Calculated properties

* ZnIn2 [Fm-3m], neutral O interstitial, 24-atom cell, Zn-rich: LDA (remark: doubtful: it includes the strain energy of another functional's geometry) E$_{f}$ -2.04 eV